Simulation summary

formula, space group, system, theory, remark, result
"OH-covered wurtzite ZnO(10-10) with 3.0 terminal OH nm⁻², 3.0 bridging OH nm⁻² and 3.0 H₂O nm⁻²", -, "band of the Zn-O stretch of OH2 bonded to Zn (mixed with the antisymmetric Zn-O stretch of OH bonded to three Zn; 4 modes per cell), 1.3 nm² per periodic cell", r2SCAN+rVV10, -, mean length of the stretching bonds 2.022 Å; Cartesian force constant between the bond's two atoms (along the bond) 4.5 eV/Å²; share of the named motion in the band 79 %
*RuCl₄ → *RuCl₃ + *Cl on the Al/Ru-terminated RuAl(110) facet, -, -, optB88-vdW//rev-vdW-DF2, this method puts whole depositions too far uphill, reaction energy (each species adsorbed separately) 0.38 eV
the reaction BH3* → BH2* + H* on Rh(211) precovered with 1.7 acac per nm², -, "1.78 nm² cell, acac: acetylacetonate", harmonic transition-state theory on optB88-vdW//rev-vdW-DF2, the same calculation in rev-vdW-DF2 missed its lab check on clean surfaces' barriers, log10 of the forward rate constant in s⁻¹ (200 °C) 12.4; log10 of the forward rate constant in s⁻¹ (300 °C) 12.6; log10 of the forward rate constant in s⁻¹ (400 °C) 12.7
tungsten(IV) sulfide, P6₃/mmc, "2H, tensile loading ∥ [0001], uniaxial stress state", optB88-vdW, the same calculation in r2SCAN+rVV10 missed its lab check, ideal tensile strength (first peak of the true stress) 1.87 GPa